First-principles data

[r2SCAN meta-GGA] PbAl2ZrO6 (space group R32) (remark: doubtful: it includes the strain energy of another functional's geometry): ΔHf = -2.87 eV/atom